In the lab, ZnTe (zincblende, F-43m) shows a hole mass of 0.6 m_e. With PBEsol+D3(BJ)+SOC, we obtain for wurtzite zinc telluride [#186] a hole mass (harmonic mean over directions) of 0.167 m_e.

Calculations on w-boron nitride [#186] (-0.8% biaxial strain in the (11-20) plane) with GGA-PBE yield a hole mass (harmonic mean over directions) of 0.693 m_e.

In the lab, CdS (P63mc) shows a hole mass of 0.8 m_e (300 K). With PBE+D3, we obtain for cadmium(II) sulfide [#36] a hole mass (harmonic mean over directions) of 0.350 m_e.

With r²SCAN, we obtain for BGaP2 [#156] a hole mass (harmonic mean over directions) of 0.320 m_e.